Calculations on orthorhombic K3Ti3N5 (Cmc2_1) with HSE yield a computed electronic band gap of 2.85 eV.
With r2SCAN+U+rVV10, we obtain for orthorhombic TiSO4 (Fmm2) a computed electronic band gap of 0.00 eV.
Calculations on tetragonal CoRhIr2 (P4/mmm) with r²SCAN yield a computed electronic band gap of 0.00 eV.
Calculations on monoclinic Tl2NiGeO5 (P2_1) with r2SCAN+U yield a computed electronic band gap of 0.55 eV.
With HSE, we obtain for rhombohedral MnGeO3 (manganese metagermanate) (R3c) a computed electronic band gap of 2.62 eV.
With HSE06 with spin-orbit coupling, we obtain for cubic NaSr6BiPo6Te2 (Fm-3m) a computed electronic band gap of 0.85 eV.
With HSE, we obtain for trigonal Sb14B19N19Te14S7 (P3) a computed electronic band gap of 1.26 eV.
Calculations on orthorhombic Ca2CoRh4B4 (Fmmm) with r²SCAN yield a computed electronic band gap of 0.00 eV.
With r2SCAN+U+rVV10, we obtain for Ni16O15(OH)2 (P-1) a computed electronic band gap of 3.01 eV.
With r2SCAN+U, we obtain for monoclinic YNi2F7 (P2_1/c) a computed electronic band gap of 4.79 eV.
With GW (G₀W₀@HSE06), we obtain for orthorhombic As4TeO13 (Imma) (start: HSE06) a computed electronic band gap of 4.15 eV.
Calculations on CsFe3Ti3F22 (P1) with r2SCAN+U yield a computed electronic band gap of 2.27 eV.